First-principles data

Formula & Space group & System & Functional & Remark & Result \\
\hline
YNiAl & P-62m & (10-10) surface, 12.1 Å film & DFT (PBE) & - & vacuum work function 3.04 eV \\
ThGeTe & I4/mmm & (100) surface, 6.3 Å film & r2SCAN+SOC & doubtful: it includes the strain energy of another functional's geometry & surface energy per unit area 1.03 J/m2 \\
monoclinic Ga2Al2SiO8 & C2/m & (001) surface, 7.4 Å film & DFT (LDA) & doubtful: it includes the strain energy of another functional's geometry & surface energy per unit area 1.86 J/m2 \\
orthorhombic ordered PdGe0.5Si0.5 & Pmn21 & (100) surface, 3.5 Å film & PET-OMat-S (machine-learned potential) & - & surface energy per unit area 0.99 J/m2 \\
monoclinic hafnium titanium vanadium oxide Hf2TiVO8 & P2/m & neutral O vacancy (next to 1 Hf and 2 V), 24-atom cell & DFT (PBE) & - & average outward movement of the atoms coordinating the defect site 0.255 Å; greatest distance moved by any host atom 0.318 Å \\
rhombohedral indium telluride In4Te3 & R-3m & (10-11) surface, 7.4 Å film & DFT (PBEsol) & doubtful & near-Fermi-level density of states (DOS, window half-width ≈ 0.2 eV) 0.284 states/eV per atom \\
W4CrN5 & Amm2 & O substituting for N (site 3 of 5), 20% O & DFT (PBEsol) & - & cell parameter a 2.860 Å; lattice constant b 2.836 Å; cell parameter along the c axis 24.52 Å; mean dopant-site bond length (CN = 6) 2.224 Å; volume change per atom 2.851 % \\
tetragonal Ta2V intermetallic & I4/mmm & neutral vanadium vacancy, 27-atom cell & DFT (PBEsol) & - & average outward movement of the atoms coordinating the defect site -0.085 Å; greatest distance moved by any host atom 0.086 Å \\
trigonal ordered In0.5Al0.5N & P3m1 & neutral In vacancy (site 3 of 3), 36-atom cell & PW91 & doubtful: the moment doesn't fit the electron count, so bands are partly filled on this k-mesh & net μ_spin per cell 2.859 μB; largest atomic spin magnetic moment 0.264 μB \\
orthorhombic strontium zirconium hafnium oxide Sr3ZrHf2O9 & Cmmm & - & DFT (PBEsol) & - & density 6.825 g cm⁻³; mean nearest-neighbor separation 2.214 Å; cell parameter a 5.811 Å; lattice constant b 17.43 Å; cell parameter along the c axis 4.108 Å; average distance from Hf to its 6 nearest neighbors 2.050 Å \\
Cr3Si-type Nb3Sb & - & - & PET-OMat-S (machine-learned potential) & - & compression modulus 154 GPa \\
GeSi3C6 & Cm & - & DFT (PBE) & - & cell parameter a 16.59 Å; cell parameter along the c axis 4.520 Å; interaxial angle β in the conventional cell 102.7 deg \\